optB88-vdW predicts that NaMgP (P4/nmm) has a volume of 22 Å³/atom.
PET-OMAD-S (machine-learned potential) predicts that LiO8 (Cm) (at 3 GPa) has a volume of 10 Å³/atom.
WC predicts that BeMg3TeS3 (#8) has a calculated energy gap of 1.4 eV.
HSE06 predicts that Cs3AsO4 (#173) (remark: doubtful) has a mh* (harmonic average over directions) of 5.524 m0.